First-principles data

[r2SCAN] amorphous InGaZnO4 (cooled at 270 K/ps), Ga atom (bonded to 5 O at 1.86 to 2.03 Å), defect-free, quenched sample 4 (remark: such values missed their lab check; a learned potential made the glass; the sign means little, as η is near 1): quadrupole coupling C_Q of ⁷¹Ga = 5.7 MHz, field-gradient asymmetry η = 0.98